Simulation summary

Compound & Symmetry & System & Method & Remark & Result \\
\hline
monoclinic hafnium oxide & - & Ca substitutional on Hf paired with a N substitutional on O, charge +3, on the O site with 3 Hf at 2.04 to 2.14 Å, atom: O with 1 N at 1.40 Å, 2 Hf at 2.21 to 2.44 Å and 1 Ca at 2.43 Å, 1.4 Å from the defect & HSE06 ΔSCF on r2SCAN geometries & such values missed their lab check & O 1s binding energy shift with respect to the corresponding site in the pristine bulk 3.42 eV; O 1s core-level shift with respect to the site-averaged pristine bulk value 3.16 eV \\
hydroxylated β-Ga2O3(010), with 5.8 terminal OH and 5.8 bridging OH per nm² & - & O atom (in C2H6GaO; bonded to C and Ga, and to Ga of the surface; accepting an H bond from O) of the adsorbed product of the step O-GaMe2* + N2O → O-GaMe(OMe)* + N2 (earlier: GaMe3 binds at O-H and loses Me as CH4), coverage 0.73 per nm² & PBEsol ΔSCF on r2SCAN+rVV10 geometries & not checked against measurements; the product may have lower forms & E_B(O 1s) − E_B(O 1s, O bonded to N in N2O gas) -4.66 eV \\
amorphous InGaZnO_x (In/Ga/Zn molar ratio 1/1/2) & - & hydroxyl's O at interstitial H (charge -1; with two electrons trapped on metals) & LAK ΔSCF on r2SCAN geometries & a learned potential made the glass; without the cell's charged background, about 0.2 eV higher per unit of positive charge; most sites may ionize in a larger cell; some sites aren't minima in HSE06; most sites include a lasting rearrangement of the glass; most sites are probably less stable than at charge +1 & average O 1s BE shift for the 12 sites with 1 In and 2 Zn nearest neighbors (vs. the O mean in the defect-free film) 1.03 eV; O 1s ⟨ΔE_b⟩ over the 4 sites with bonds to 3 Zn (zero at the mean O binding energy of the film without defects) 0.93 eV \\
amorphous ternary oxide containing indium and zinc in a mole ratio of 2 to 1 & - & O atom (of a hydroxyl; neighbours In at 2.25 Å (which has 6 O), In at 2.29 Å (6 O), In at 2.30 Å (6 O); H at 0.983 Å; 0.98 Å from the defect) at interstitial H (charge +1; as a hydroxyl; nearest metals Zn at 2.4 Å, In at 2.5 Å, In at 2.6 Å, In at 2.7 Å and Zn at 2.8 Å) & LAK ΔSCF on r2SCAN geometries & a learned potential made the glass; without the cell's charged background, about 0.2 eV higher per unit of positive charge & O 1s binding energy relative to the average for oxygen in the defect-free film 1.93 eV \\
bilayer of a-HfO2 on top of a-InGaZnO4 & - & O atom (bonded to 1 Ga at 1.83 Å and 2 Zn at 1.91 to 1.97 Å; 4.8 Å from the defect's centre; 1.4 Å into the amorphous InGaZnO4 from the interface) at an O vacancy (charge 0; 2.4 Å into the amorphous InGaZnO4 from the interface) in a stack & HSE06 ΔSCF & atoms' shifts narrowly missed their lab check; one small model of the interface; includes a wider rearrangement of the stack; atoms move off their sites; not converged with the cell's size & O 1s CLS vs. the same atom with the defect absent -0.16 eV \\
α-cristobalite SiO2(101) with 4.9 OCH3 per nm² & - & O atom (in HO2; bonded to O, and to C of the surface) of reacted O2 (turned into HO2 (with H from the slab, on C)), coverage 0.61 per nm² & PBEsol ΔSCF on r2SCAN+rVV10 geometries & not checked against measurements; other products may be lower; less sure, as electrons probably drifted into a level that the hole pulls down & oxygen 1s core-electron binding energy shift (ΔCEBE) from O bonded to 2 H in gaseous H2O -1.08 eV \\
amorphous HfO2 on amorphous In3GaZn2O8 & - & added O atom (bonded to 2 Zn at 1.98 to 2.01 Å and 2 In at 2.13 to 2.29 Å; 0.8 Å into the amorphous In3GaZn2O8 from the interface) at interstitial O (charge -2; 0.8 Å into the amorphous In3GaZn2O8 from the interface) in a stack & HSE06 ΔSCF & atoms' shifts narrowly missed their lab check; one small model of the interface; includes a wider rearrangement of the stack & O 1s BE shift (reference: mean peak position inside the amorphous In3GaZn2O8, defect absent) -0.74 eV \\
amorphous ternary oxide containing gallium and zinc in a mole ratio of 1 to 2 & - & O atom (of a hydroxyl; neighbours Zn at 1.87 Å (which has 4 O), Zn at 1.93 Å (4 O); H at 0.972 Å; 0.97 Å from the defect) at interstitial H (charge +1; as a hydroxyl; nearest metals Zn at 2.4 Å, Zn at 2.5 Å, Ga at 2.6 Å, Zn at 2.7 Å and Ga at 3.4 Å) & r2SCAN ΔSCF & a learned potential made the glass; includes a lasting rearrangement of the glass; without the cell's charged background, about 0.2 eV higher per unit of positive charge & O 1s binding energy relative to the average for oxygen in the defect-free film 0.84 eV \\
Hf0.5Zr0.5O2/SiO2 on Si(001) & - & O atom (bonded to 1 Si at 1.65 Å, 1 Hf at 2.14 Å and 1 Zr at 2.25 Å; 2.8 Å from the defect's centre; 0.8 Å into the amorphous SiO2 from the SiO2/Hf0.5Zr0.5O2 interface nearest the channel's lower face) at an O vacancy (charge 0; 0.1 Å into the amorphous SiO2 from the SiO2/Hf0.5Zr0.5O2 interface nearest the channel's lower face) in a stack & HSE06 ΔSCF & atoms' shifts narrowly missed their lab check; one small model of the interface & O 1s BE shift vs. the mean BE inside defect-free a-SiO2 on the channel's top surface -0.56 eV \\
In2O3 with an amorphous structure & - & random atom, defect-free & LAK ΔSCF on r2SCAN geometries & not checked against measurements; a learned potential made the glass & O 1s core-level binding energy shift relative to the O average in the defect-free film (maximum over 56 sites) 0.78 eV; dispersion (1 s.d.) of oxygen 1s core-level shifts among 56 sites 0.34 eV; O 1s ⟨ΔE_b⟩ over the 19 sites with bonds to 3 In (zero at the mean O binding energy of the film without defects) -0.25 eV; O 1s ⟨ΔE_b⟩ over the 37 sites with bonds to 4 In (zero at the mean O binding energy of the film without defects) 0.16 eV \\
cubic diamond (carbon) & - & substitutional O paired with substitutional Sn, charge +2, atom: O with 3 C at 1.61 to 1.63 Å and 1 Sn at 1.93 Å, part of the defect & HSE06 ΔSCF on r2SCAN geometries & such values missed their lab check; one k-point can split like atoms by about 0.3 eV & O 1s XPS chemical shift vs. interstitial O (q = 0) 4.36 eV \\
hexagonal La2O3 & P-3m1 & Y on La's site next to interstitial O, charge 0, on the O site with 6 La at 2.73 Å, atom: O with 1 O at 1.46 Å, 1 Y at 2.32 Å and 3 La at 2.49 to 3.12 Å, part of the defect & HSE06 ΔSCF on r2SCAN geometries & such values missed their lab check & O 1s core-level shift with respect to the site-averaged pristine bulk value 2.89 eV \\
amorphous ternary oxide containing gallium and zinc in a mole ratio of 1 to 5 & - & O atom (of a hydroxyl; neighbours Ga at 1.89 Å (which has 4 O), Zn at 2.10 Å (3 O), Zn at 2.44 Å (5 O); H at 0.995 Å; 1.0 Å from the defect) at an O vacancy holding two H (charge +2; as one H on metal and a hydroxyl; the missing O was bonded to 4 Zn; nearest metals Zn at 1.9 Å, Zn at 2.0 Å, Zn at 2.4 Å, Zn at 2.7 Å and Zn at 3.5 Å) & HSE06 ΔSCF on r2SCAN geometries & a learned potential made the glass; without the cell's charged background, about 0.2 eV higher per unit of positive charge & O 1s binding energy relative to the average for oxygen in the defect-free film 1.60 eV \\
bilayer of a-Al2O3 on top of a-InGaZn4O7 & - & O atom (bonded to 3 Al at 1.74 to 1.96 Å; 2.8 Å from the defect's centre; 2.2 Å into the amorphous Al2O3 from the interface) at an O vacancy with added S (charge 0; 0.1 Å into the amorphous Al2O3 from the interface) in a stack & r2SCAN ΔSCF on HSE06 geometries & atoms' shifts narrowly missed their lab check; one small model of the interface; includes a wider rearrangement of the stack & O 1s BE shift (reference: mean peak position inside the amorphous Al2O3, defect absent) -0.77 eV \\
amorphous ternary oxide containing gallium and zinc in a mole ratio of 2 to 1 & - & O atom (of a hydroxyl; neighbours Ga at 1.88 Å (which has 5 O), Zn at 2.09 Å (5 O); H at 0.966 Å; 0.97 Å from the defect) at interstitial H (charge -1; as a hydroxyl; nearest metals Ga at 2.4 Å, Zn at 2.7 Å, Ga at 2.7 Å, Ga at 3.0 Å and Zn at 3.1 Å) & HSE06 ΔSCF on r2SCAN geometries & a learned potential made the glass; metals trap two of the electrons; without the cell's charged background, about 0.2 eV higher per unit of positive charge & O 1s binding energy relative to the average for oxygen in the defect-free film 0.68 eV \\
rhombohedral lanthanum aluminate & R-3c & Ni substitutional on Al, charge +1, atom: O with 1 Ni at 1.88 Å, 1 Al at 1.98 Å and 4 La at 2.50 to 2.90 Å, 1.9 Å from the defect & HSE06 ΔSCF on r2SCAN geometries & such values missed their lab check & O 1s binding energy shift with respect to the pristine bulk 0.28 eV \\
bare Cu2O(111) & - & O atom (bonded to H and C, and to Cu of the surface; donating an H bond to O) of intact adsorbed EtOH, coverage 0.81 per nm² & r2SCAN ΔSCF on r2SCAN+rVV10 geometries & not checked against measurements; another termination may be more stable; the surface is metastable, as it has a lower form; includes a rearrangement of the slab & core-level O 1s binding-energy shift relative to O bonded to H and C in gaseous EtOH -0.05 eV; initial-state part of the O 1s shift (relative to O bonded to H and C in gaseous EtOH) 2.50 eV; final-state (screening) part of the O 1s shift (relative to O bonded to H and C in gaseous EtOH) -2.55 eV \\
SiO2 on (1-100) 4H-SiC & - & O atom (bonded to 2 Si at 1.65 Å with an angle of 116°; bonded to the added Si; 1.6 Å into the amorphous SiO2 from the interface) at Si on C's site (charge 0; 0.2 Å into the amorphous SiO2 from the interface) in a stack & r2SCAN ΔSCF on HSE06 geometries & atoms' shifts narrowly missed their lab check; one small model of the interface & O 1s CLS vs. the same atom with the defect absent -0.29 eV \\
bilayer of a-HfO2 on top of a-Al2O3 & - & O atom (bonded to 2 Al at 1.77 to 1.78 Å and 1 Hf at 2.04 Å; 3.7 Å from the defect's centre; 1.0 Å into the amorphous Al2O3 from the interface) at interstitial H (charge +1; 0.7 Å into the amorphous HfO2 from the interface) in a stack & r2SCAN ΔSCF on HSE06 geometries & atoms' shifts narrowly missed their lab check; one small model of the interface; includes a wider rearrangement of the stack & O 1s BE shift (reference: mean peak position inside the amorphous Al2O3, defect absent) 0.75 eV \\
amorphous InGaZnO_x (In/Ga/Zn molar ratio 1/4/1) & - & O atom (neighbours Ga at 1.90 Å (which has 4 O), Ga at 1.94 Å (5 O), Ga at 2.06 Å (5 O), Ga at 2.13 Å (5 O); 3.66 Å from the defect) at interstitial H (charge -1; as H on metal; nearest metals Ga at 1.6 Å, Ga at 1.6 Å, Ga at 2.5 Å, Ga at 3.1 Å and Ga at 3.3 Å) & r2SCAN ΔSCF & not checked against measurements; a learned potential made the glass; usually not the lowest form at this charge; includes a lasting rearrangement of the glass; without the cell's charged background, about 0.2 eV higher per unit of positive charge & O 1s binding energy relative to the average for oxygen in the defect-free film 0.44 eV \\
HfO2/SiO2 on Si(001) & - & O atom (bonded to 3 Hf at 2.05 to 2.08 Å; 1.4 Å from the defect's centre; 2.6 Å into the amorphous HfO2 from the SiO2/HfO2 interface nearest the channel's upper face) at an O vacancy (charge 0; 1.6 Å into the amorphous HfO2 from the SiO2/HfO2 interface nearest the channel's upper face) in a stack & PBEsol ΔSCF on HSE06 geometries & atoms' shifts narrowly missed their lab check; one small model of the interface; atoms move off their sites; the defect has rebonded away from its first site; a final state kept from drawing electrons into an empty level; without the defect, a final state kept from drawing electrons into an empty level & O 1s CLS vs. the same atom with the defect absent 0.01 eV; initial-state term of ΔE_B(O 1s) relative to the same atom in the defect-free model 0.03 eV; O 1s chemical shift due to final-state effects, relative to the same atom in the defect-free system -0.02 eV \\
monoclinic ZrO2 & P21/c & Hf on Zr's site next to interstitial H, charge -1, atom: O with 1 Hf at 2.09 Å and 3 Zr at 2.14 to 2.32 Å, 2.1 Å from the defect & PBEsol ΔSCF on r2SCAN geometries & such values missed their lab check & O 1s binding energy shift with respect to the corresponding site in the pristine bulk -0.45 eV; O 1s core-level shift with respect to the site-averaged pristine bulk value -0.23 eV \\
amorphous SiO2 on amorphous InGaZnO4 (model 2) & - & O atom (bonded to 1 Si at 1.64 Å, 1 In at 2.11 Å and 1 Zn at 2.18 Å; 2.9 Å from the defect's centre; 0.4 Å into the amorphous InGaZnO4 from the interface) at N on O's site with added H (charge 0; 0.6 Å into the amorphous InGaZnO4 from the interface) in a stack & PBEsol ΔSCF on HSE06 geometries & atoms' shifts narrowly missed their lab check; one small model of the interface & O 1s CLS vs. the same atom with the defect absent -0.09 eV; initial-state term of ΔE_B(O 1s) relative to the same atom in the defect-free model -0.07 eV; O 1s chemical shift due to final-state effects, relative to the same atom in the defect-free system -0.02 eV \\
amorphous ternary oxide containing indium and gallium in a mole ratio of 2 to 1 & - & hydroxyl's O at interstitial H (charge -1; with two electrons trapped on metals) & LAK ΔSCF on r2SCAN geometries & a learned potential made the glass; without the cell's charged background, about 0.2 eV higher per unit of positive charge; most sites may ionize in a larger cell; some sites aren't minima in HSE06; some sites include a lasting rearrangement of the glass; most sites are probably less stable than at charge +1 & mean shift in O 1s core-electron binding energy (ΔCEBE) across 33 sites, measured from the oxygen average in the defect-free film 1.22 eV; minimum ΔE_B(O 1s) over 33 sites, referenced to the mean for O in the defect-free film 0.30 eV; O 1s core-level binding energy shift relative to the O average in the defect-free film (maximum over 33 sites) 2.20 eV; O 1s ⟨ΔE_b⟩ over the 5 sites with bonds to 2 In (zero at the mean O binding energy of the film without defects) 0.91 eV; average O 1s BE shift for the 10 sites with 2 In and 1 Ga nearest neighbors (vs. the O mean in the defect-free film) 1.49 eV; O 1s ⟨ΔE_b⟩ over the 14 sites with bonds to 3 In (zero at the mean O binding energy of the film without defects) 1.09 eV \\
amorphous InGaZnO_x (In/Ga/Zn molar ratio 1/3/6) & - & O atom (of those within 4 Å) whose 1s level changes most at interstitial H (charge -1) & LAK ΔSCF on r2SCAN geometries & not checked against measurements; a learned potential made the glass; without the cell's charged background, about 0.2 eV higher per unit of positive charge; some sites include a lasting rearrangement of the glass; most sites probably have a lower form & O 1s BE shift vs. the defect-free film's O mean (average of the 3 sites with 1 In, 1 Ga, and 1 Zn nearest neighbors) -0.45 eV; O 1s ⟨ΔE_b⟩ over the 3 sites with bonds to 4 Zn (zero at the mean O binding energy of the film without defects) -0.69 eV \\
stack of HfO2 (monoclinic, (010) orientation) between TiN(001) electrodes with its oxygen content raised by 7.5 atoms/nm² & - & O atom (bonded to 1 H at 0.99 Å, 1 Ti at 2.04 Å and 2 Hf at 2.25 to 2.51 Å; bonded to the added H; 2.2 Å into the monoclinic HfO2(010) from the electrode's outer plane) at interstitial H (2.1 Å into the monoclinic HfO2(010) from the electrode's outer plane) in a stack & PBEsol ΔSCF on r2SCAN geometries & atoms' shifts narrowly missed their lab check; one small model of the interface; the shift's zero is unsure by a few tenths of an eV & O 1s CLS vs. the average BE 3–5.5 Å from the metal in defect-free m-HfO2(010) 0.49 eV; O 1s core-level shift in the initial-state approximation, referenced to the average over sites 3–5.5 Å from the metal in defect-free m-HfO2(010) 0.53 eV; screening part of the O 1s XPS chemical shift, measured from the mean line position 3–5.5 Å away from the metal in (010)-oriented monoclinic HfO2 with the defect absent -0.04 eV \\
bilayer of a-Al2O3 on top of a-InGa3Zn2O8 & - & O atom (bonded to 1 Al at 1.84 Å and 2 Ga at 1.84 to 1.94 Å; 0.5 Å into the amorphous Al2O3 from the interface) in a stack & r2SCAN ΔSCF on HSE06 geometries & atoms' shifts narrowly missed their lab check; one small model of the interface & oxygen 1s binding energy minus its average over the interior of the amorphous Al2O3 layer 0.01 eV \\
TiN(111)/Hf0.5Zr0.5O2 (orthorhombic)/TiN(111) + 5.6 O/nm² & - & O atom (bonded to 1 Hf at 2.10 Å, 2 Zr at 2.14 to 2.22 Å and 1 Y at 2.26 Å; bonded to the added Y; 3.6 Å into the orthorhombic Hf0.5Zr0.5O2 from the electrode's outer plane that the polarization points towards) at Y on Hf's site (2.9 Å into the orthorhombic Hf0.5Zr0.5O2 from the electrode's outer plane that the polarization points towards) in a stack & r2SCAN ΔSCF & atoms' shifts narrowly missed their lab check; one small model of the interface; the oxide has a head-to-head domain wall; the shift's zero is unsure by a few tenths of an eV & O 1s XPS shift relative to the mean line of pristine orthorhombic-phase Hf0.5Zr0.5O2, 3 to 5.5 Å from the metal 0.17 eV \\
H-terminated Si(110) (one H per top-layer Si atom) & - & O atom (in CH3O2; bonded to C, and to Si of the surface) of reacted HCOOH (turned into CH3O2 (with H from the slab, on Si)), coverage 0.80 per nm² & PBEsol ΔSCF on r2SCAN+rVV10 geometries & not checked against measurements; other products may be lower & E_B(O 1s) − E_B(O 1s, O bonded to C in HCOOH gas) -2.48 eV \\
amorphous InGaZnO_x (In/Ga/Zn molar ratio 3/1/2) & - & O atom (of a hydroxyl; neighbours Zn at 1.95 Å (which has 4 O), In at 2.26 Å (5 O), In at 2.47 Å (7 O); H at 0.972 Å; 0.97 Å from the defect) at interstitial H (charge -1; as a hydroxyl; nearest metals Zn at 2.6 Å, In at 2.8 Å, Ga at 2.8 Å, In at 2.8 Å and Zn at 2.9 Å) & HSE06 ΔSCF on r2SCAN geometries & a learned potential made the glass; it may ionize in a larger cell; metals trap two of the electrons, and in HSE06 such forms are almost never as stable as charge +1; without the cell's charged background, about 0.2 eV higher per unit of positive charge & O 1s binding energy relative to the average for oxygen in the defect-free film 0.49 eV \\
amorphous In-Zn oxide (In:Zn = 1:2) & - & O atom (neighbours Zn at 1.92 Å (which has 3 O), In at 2.10 Å (5 O), Zn at 2.11 Å (5 O), In at 2.19 Å (5 O); 2.94 Å from the defect) at an O vacancy holding one H (charge +1; as H on metal; the missing O was bonded to 1 In and 3 Zn; nearest metals Zn at 1.9 Å, Zn at 1.9 Å, In at 2.4 Å, Zn at 2.8 Å and In at 3.0 Å) & LAK ΔSCF on r2SCAN geometries & not checked against measurements; a learned potential made the glass; includes a lasting rearrangement of the glass; without the cell's charged background, about 0.2 eV higher per unit of positive charge & O 1s binding energy relative to the average for oxygen in the defect-free film 0.12 eV \\
W(110)/m-HfO2(010)/W(110) MIM structure with 5.6 added oxygen atoms per nm² & - & O atom (bonded to 2 W at 2.04 to 2.11 Å and 1 Hf at 2.05 Å; 3.6 Å from the defect's centre; 1.6 Å into the monoclinic HfO2(010) from the electrode's outer plane) at H on O's site (1.8 Å into the monoclinic HfO2(010) from the electrode's outer plane) in a stack & r2SCAN ΔSCF & atoms' shifts narrowly missed their lab check; one small model of the interface; includes a wider rearrangement of the stack; the shift's zero is unsure by a few tenths of an eV & O 1s CLS vs. the average BE 3–5.5 Å from the metal in defect-free m-HfO2(010) -0.75 eV \\